Computed values

1. tetragonal GeSi3 (space group P-4m2): DFT-r2SCAN magnetic moment 0.00 μB/atom
2. Pb2Mn2O7 (space group Fd-3m): DFT-r2SCAN magnetic moment 0.38 μB/atom
3. rhombohedral InScRb2Se4 (space group R-3m): DFT-r2SCAN magnetic moment 0.00 μB/atom
4. monoclinic Al3BaLiN4 (space group Cm): r2SCAN+rVV10 magnetic moment 0.00 μB/atom
5. orthorhombic PtCo3 (space group Pmma): DFT-r2SCAN magnetic moment 1.57 μB/atom
6. hexagonal NbTaB4 (space group P6/mmm): DFT-r2SCAN magnetic moment 0.00 μB/atom
7. cubic Pt3Ce (space group Pm-3m): DFT-r2SCAN magnetic moment 0.00 μB/atom
8. tetragonal ReAl8Ag16B7Se32 (space group P-4): HSEsol magnetic moment 0.00 μB/atom
9. tetragonal Zn3HgTe4 (space group I-42m): DFT-r2SCAN magnetic moment 0.00 μB/atom
10. orthorhombic Nb2TaK3O9 (space group Cmm2): DFT-r2SCAN magnetic moment 0.00 μB/atom
11. tetragonal BiV4O20As3 (space group P-4): r2SCAN+rVV10 magnetic moment 0.00 μB/atom
12. hexagonal Rh2ThBa (space group P-6m2): DFT-r2SCAN magnetic moment 0.00 μB/atom